1. titanium-doped Hf0.5Zr0.5O2 in the polar Pca2_1 phase, Ti on 6.25% of cation sites, (001) growth plane, 0% biaxial strain, disorder represented by a single quasi-random Hf15Zr15Ti2O64 supercell: GGA-PBEsol (remark: not checked against measurements) mean strain-clamped static permittivity, electronic plus ionic 26.7, static relative permittivity ε_r along the film normal at constant strain 27.3, mean optical dielectric constant 5.47, static dielectric constant along the long a axis at fixed strain 23.2, ε_b at fixed strain (static) 29.7, static k value along the polar c axis at fixed strain 27.3
2. Hf0.5Zr0.5O2, tetragonal, S.G. P42/nmc, 18.8% of cation sites occupied by Sn, stress-free, Hf13Zr13Sn6O64 SQS supercell, one configuration: HSE (remark: the same calculation in r2SCAN+rVV10 missed its lab check; the tetragonal cell is distorted, and is tetragonal only on average; linear only in small fields; functionals disagree widely) mean strain-clamped static permittivity, electronic plus ionic 106.3, lowest principal low-frequency permittivity at constant strain, electronic plus ionic 16.8, intermediate principal static κ at fixed strain 54.2, largest principal static relative permittivity ε^S 247.8
3. monoclinic (P21/c) HfO2 with Al on 6.25% of the cation sites and V on 6.25% of the cation sites, stress-free, one quasi-random Hf28Al2V2O64 cell: r²SCAN mean strain-clamped static permittivity, electronic plus ionic 20.2, lowest principal low-frequency permittivity at constant strain, electronic plus ionic 15.5, intermediate principal static κ at fixed strain 22.0, largest principal static relative permittivity ε^S 23.2
4. germanium-doped Hf0.5Zr0.5O2 in the polar Pca2_1 phase, Ge on 9.38% of cation sites, stress-free, Zr15Hf14Ge3O64 SQS supercell, one configuration: GGA-PBEsol mean strain-clamped static permittivity, electronic plus ionic 27.1, static dielectric constant along the long a axis at fixed strain 20.6, ε_b at fixed strain (static) 30.2, static k value along the polar c axis at fixed strain 30.4
5. tetragonal (P42/nmc) ZrO2, clamped to the polar phase's (101) plane at 0% biaxial strain, in its own lowest orientation: GGA-PBEsol (remark: the same calculation in r2SCAN+rVV10 missed its lab check) mean strain-clamped static permittivity, electronic plus ionic 50.6, zero-frequency out-of-plane permittivity, strain-clamped, with the fourfold axis roughly 45° from the film normal 43.0, lowest principal low-frequency permittivity at constant strain, electronic plus ionic 19.4, intermediate principal static κ at fixed strain 64.6, largest principal static relative permittivity ε^S 67.9
6. monoclinic (P21/c) HfO2 with La on 12.5% of the cation sites and W on 6.25% of the cation sites, stress-free, one quasi-random Hf26La4W2O64 cell: HSE (remark: the monoclinic phase is strongly distorted) mean strain-clamped static permittivity, electronic plus ionic 24.4, lowest principal low-frequency permittivity at constant strain, electronic plus ionic 17.7, intermediate principal static κ at fixed strain 26.6, largest principal static relative permittivity ε^S 28.8
7. m-phase ZrO2 (P21/c) containing scandium at 6.25% and tantalum at 6.25% of all cations, stress-free, Zr28Sc2Ta2O64 SQS supercell, one configuration: r²SCAN mean strain-clamped static permittivity, electronic plus ionic 20.4, lowest principal low-frequency permittivity at constant strain, electronic plus ionic 16.7, intermediate principal static κ at fixed strain 21.4, largest principal static relative permittivity ε^S 23.1
8. polar orthorhombic (Pca21) ZrO2 with In on 12.5% of the cation sites and Ta on 12.5% of the cation sites, stress-free, Zr24In4Ta4O64 SQS supercell, one configuration: r2SCAN+rVV10 mean strain-clamped static permittivity, electronic plus ionic 25.2, static dielectric constant along the long a axis at fixed strain 21.6, ε_b at fixed strain (static) 27.1, static k value along the polar c axis at fixed strain 26.8
9. monoclinic (P21/c) Hf0.5Zr0.5O2, clamped to the polar phase's (011) plane at -2% biaxial strain, in its own lowest orientation, one quasi-random Hf16Zr16O64 cell: r2SCAN+rVV10 (remark: not checked against measurements) mean strain-clamped static permittivity, electronic plus ionic 20.5, static permittivity normal to the film (at fixed strain, with its long axis at about 45° to the film's normal, its twofold axis in the film's plane and the normal within its acute angle) 18.2, mean optical dielectric constant 4.71, lowest principal low-frequency permittivity at constant strain, electronic plus ionic 15.9, intermediate principal static κ at fixed strain 21.0, largest principal static relative permittivity ε^S 24.7
10. CaTiO3 perovskite with 1 Mg on Ti sites and 1 oxygen vacancy per 8 f.u., 0 K clamped monodomain response, lowest-energy atomic arrangement found, zero-stress geometry in P1, axes a_pc ≤ b_pc ≤ c_pc: GGA-PBEsol (remark: the same calculation in r2SCAN+rVV10 missed its lab check; the cell is polar, so this may be a frozen ferroelectric's response; r2SCAN+rVV10 overestimates undoped CaTiO3's permittivity) Tr(ε_static)/3 142, static κ along the a axis 120, b-axis static dielectric constant 155, static relative permittivity along the c axis 152
11. Sc-doped m-Hf0.5Zr0.5O2 (P21/c), 12.5 cat% Sc, with 3.12% compensating O vacancies, Hf14Zr14Sc4O62 SQS supercell, one configuration, matched to the polar phase's (001) plane at -2% biaxial strain, own lowest-energy orientation: r2SCAN+rVV10 (remark: not checked against measurements) mean strain-clamped static permittivity, electronic plus ionic 16.9, static ε^S_33 in the film frame, long axis along the normal and twofold axis in the plane 15.3, mean optical dielectric constant 4.67, lowest principal low-frequency permittivity at constant strain, electronic plus ionic 14.9, intermediate principal static κ at fixed strain 17.8, largest principal static relative permittivity ε^S 18.2
12. tetragonal (P42/nmc) ZrO2:Ba with Ba at a cation-site fraction of 3.12% and compensating V_O at an O-site fraction of 1.56%, Zr31BaO63 SQS supercell, one configuration, matched to the polar phase's (111) plane at 0% biaxial strain, own lowest-energy orientation: r²SCAN (remark: the same calculation in r2SCAN+rVV10 missed its lab check; linear only in small fields) mean strain-clamped static permittivity, electronic plus ionic 61.6, zero-frequency out-of-plane permittivity, strain-clamped, with the fourfold axis roughly 55° from the film normal 55.8, lowest principal low-frequency permittivity at constant strain, electronic plus ionic 21.4, intermediate principal static κ at fixed strain 67.7, largest principal static relative permittivity ε^S 95.6
13. oxygen-deficient tetragonal HfO2 (P42/nmc), 1.56% of O sites vacant with no charge compensation, coherent with the polar phase's (001) plane at -2% biaxial strain, in its own energetically preferred orientation, Hf32O63 simulation cell: r²SCAN (remark: the same calculation in r2SCAN+rVV10 missed its lab check; functionals disagree widely) mean strain-clamped static permittivity, electronic plus ionic 102.2, static ε_r normal to the film (constant strain, C_4 axis along the film normal) 16.6, lowest principal low-frequency permittivity at constant strain, electronic plus ionic 16.6, intermediate principal static κ at fixed strain 112.2, largest principal static relative permittivity ε^S 177.9
14. lanthanum and gadolinium co-doped monoclinic ZrO2 (P21/c) on 6.25% and 6.25% of cation sites respectively, with 3.12% of O sites vacant for charge compensation, stress-free, Zr28La2Gd2O62 SQS supercell, one configuration: r2SCAN+rVV10 mean strain-clamped static permittivity, electronic plus ionic 20.7, lowest principal low-frequency permittivity at constant strain, electronic plus ionic 17.6, intermediate principal static κ at fixed strain 21.3, largest principal static relative permittivity ε^S 23.1
15. rutile-phase TiO2 containing 1 Al and 1 V in place of Ti atoms per 16 formula units, most stable arrangement identified, unstressed, Cm (No. 8), ideal rutile frame with a ≤ b, mechanically clamped monodomain at 0 K: r2SCAN+rVV10 with PBEsol's Born charges and ε∞ (remark: this method missed its lab check; the cell is polar, so this may be a frozen ferroelectric's response; undoped rutile TiO2 comes out much too soft) Tr(ε_static)/3 155, static κ along the a axis 140, b-axis static dielectric constant 140, static relative permittivity along the c axis 184
16. tetragonal (P42/nmc) Hf0.5Zr0.5O2:Ca with Ca at a cation-site fraction of 3.12% and compensating V_O at an O-site fraction of 1.56%, Zr16Hf15CaO63 SQS supercell, one configuration, matched to the polar phase's (001) plane at 0% biaxial strain, own lowest-energy orientation: GGA-PBEsol (remark: the same calculation in r2SCAN+rVV10 missed its lab check; functionals disagree widely) mean strain-clamped static permittivity, electronic plus ionic 70.5, static ε_zz at fixed strain, z along the film normal and the fourfold axis normal to z 93.7, lowest principal low-frequency permittivity at constant strain, electronic plus ionic 20.2, intermediate principal static κ at fixed strain 92.0, largest principal static relative permittivity ε^S 99.2